DFT results

When AlGaSnO$_{5}$ [P2/m] is calculated with GGA-PBEsol, the effective mass of electrons is 0.27 m_e.